Calculations on H₂SO₄-mediated In–O bond scission in the In₂O₃ model cluster In(OH)₂(H₂O)-OIn(OH)₂(H₂O) in water (3 additional explicit water molecules, 1 M preassociated etchant, incoming ligand binds to the metal first) with ωB97M-V/SMD//B3LYP-D4 (remark: this method missed its lab check; includes the metal's uptake of water; the metal may hold too few waters; forms with a further bridge, which can be much lower, were left out) yield a Gibbs free energy change from the separated reactants to the product complex at 25 °C of -110.9 kJ/mol.